First-principles data

At the hybrid DFT (HSE06) level, Cd3GeO5 (P21) (carriers: electrons) shows an effective mass m* of electrons along the axis of smallest mass from the HSE06 hybrid functional of 0.24 m_e, a largest principal electron effective mass (HSE06) of 0.25 m_e, a density of states effective mass for electrons m_de with the HSE06 hybrid functional of 0.24 m_e, an assured DOS mass m_d* for electrons from HSE06 of 0.24 m_e, an electron Fermi-surface complexity factor calculated with the HSE06 hybrid functional of 1 and an assured n-type complexity factor calculated with the HSE06 hybrid functional of 1. At the hybrid DFT (HSE06) level, TlGa3O6 (Pna21) (carriers: electrons) shows an effective mass m* of electrons along the axis of smallest mass from the HSE06 hybrid functional of 0.24 m_e, a largest principal electron effective mass (HSE06) of 0.25 m_e, an assured DOS mass m_d* for electrons from HSE06 of 0.24 m_e, an electron Fermi-surface complexity factor calculated with the HSE06 hybrid functional of 1, an assured n-type complexity factor calculated with the HSE06 hybrid functional of 1 and a smallest HSE06 direct gap between the first and second conduction bands near the band edge of 1.95 eV.